bixbyite yttrium oxide, Hf-on-Y substitution paired with a Si-on-Y substitution, charge state -2, Y site with 6 O neighbours at 2.25–2.33 Å and Y site with 6 O neighbours at 2.28 Å by r²SCAN -> Bader charge of one Y atom 3.3 Å from the defect center 2.15 e, Bader charge of one O atom 3.3 Å from the defect center -1.45 e, Bader charge of one O atom 3.4 Å from the defect center -1.42 e, Bader charge of one Y atom 3.8 Å from the defect center 2.07 e, Bader charge of one Y atom 4.1 Å from the defect center 2.19 e, Bader charge of one O atom 4.4 Å from the defect center -1.45 e